Simulation summary

We ran r²SCAN on the point defect Sn_Ti× in TiTaSn4 (I4/mcm, #140) (24-atom cell) and found that its average outward relaxation of the first-neighbor shell around the defect is 0.087 Å and its maximum host-atom displacement is 0.128 Å.
We ran r²SCAN on the point defect Y_Mg× in MgY2Pd3Al4 (P-4m2, #115) (40-atom cell) and found that its average outward relaxation of the first-neighbor shell around the defect is 0.110 Å and its maximum host-atom displacement is 0.180 Å.
When the point defect V_La× (next to 1 S, 2 Se and 3 Te) in La4Te2SeS (P2/m, #10) (32-atom cell) is calculated with r²SCAN, the average outward relaxation of the first-neighbor shell around the defect is -0.018 Å and the maximum host-atom displacement is 0.124 Å.
We ran r²SCAN on a neutral N vacancy (next to 3 Ga and 1 In) in In2Ga3Al2N7 (Cm) (42-atom cell) and found that its average outward relaxation of the first-neighbor shell around the defect is -0.019 Å and its maximum host-atom displacement is 0.351 Å.
When the point defect V_Cs× in Cs4O5At (I4, #79) (30-atom cell) is calculated with r²SCAN, the average outward relaxation of the first-neighbor shell around the defect is 0.195 Å and the maximum host-atom displacement is 0.430 Å.
We ran PBEsol on the point defect V_Yb× in YbNi4Au (F-43m, #216) (24-atom cell) and found that its average outward relaxation of the first-neighbor shell around the defect is -0.054 Å and its maximum host-atom displacement is 0.126 Å.
When the point defect V_Hf× (site 5 of 5) in Hf12TiAl3 (P4/mmm, #123) (32-atom cell) is calculated with r²SCAN, the average outward relaxation of the first-neighbor shell around the defect is -0.011 Å and the maximum host-atom displacement is 0.042 Å.
When the point defect V_Se× in Fr3TeSe (P-6, #174) (30-atom cell) is calculated with PBEsol, the average outward relaxation of the first-neighbor shell around the defect is -0.092 Å and the maximum host-atom displacement is 0.122 Å.